DFT results

Within DFT (r2SCAN), ZnTiTeO6 [P-31c] is found to have a hole effective mass m_h* in the (001) plane of 6.0 m_0 and an effective mass of holes in the c direction of 4.3 m_0.

Within r²SCAN+U, monoclinic SrCoRuO5 [C2/c] is found to have an effective mass of holes in the c direction of 0.72 m_0 and a m_h* (∥ b) of 40 m_0.